First-principles data

Sn3SiO8 (space group C2/m), -1% biaxial strain in the (001) plane by LAK → calculated band gap 2.63 eV
Al3 As4 In3 P2 (space group Cm), +0.8% isotropic strain within the (010) plane by PBEsol+D3 → hole mass (harmonic mean over directions) 0.165 m_e